DFT results

Within WC, YPtBi (yttrium platinum bismuth) (R3m, No. 160) (under -1.5% of biaxial strain in the (111) plane) is found to have a calculated HOMO-LUMO gap of 0.000 eV.
The (100) surface plane of Zn5Se3Te2 (Imm2, No. 44) (6.2 Å film) was studied in PET-MAD-S 1.6 (machine-learned potential), where its surface energy per unit area equals 0.41 J/m^2.
Copper-site mercury (HgCu) in stannite-type CZGSe (1 in 8) was studied in DFT (PBE), where its energy of substitution equals 0.64 eV.
Within DFT (PBEsol), TiC2O6 (C222, No. 21) is found to have a ρ of 2.725 g/cm3, a mean nearest-neighbour distance of 1.421 Å, a unit cell dimension a of 4.243 Å, a lattice parameter b of 8.979 Å, a c-axis lattice parameter of 5.371 Å and a mean separation ⟨d⟩ between carbon and its 4 closest neighbors of 1.389 Å.
Within DFT (LDA), Zn5S4Se (Imm2, No. 44) (remark: doubtful: it includes the strain energy of another functional's geometry) is found to have a formation energy per atom of -0.88 eV atom⁻¹.
Ti6InSn (P-6m2, No. 187) was studied in DFT (PBE), where its DOS near EF (about ±0.4 eV) equals 1.171 states/eV per atom.
The (010) surface of In2GaPAs2 (Cm) (8.3 Å film) was studied in DFT (PBEsol), where its mean nearest-neighbour distance equals 2.444 Å, its film thickness (nucleus to nucleus) equals 6.872 Å and its shortest interatomic distance d_min equals 2.318 Å.
The (100) surface plane of Fe2InSb (P2_1, No. 4) (10.0 Å film) was studied in DFT (PBE), where its work function Φ equals 4.32 eV.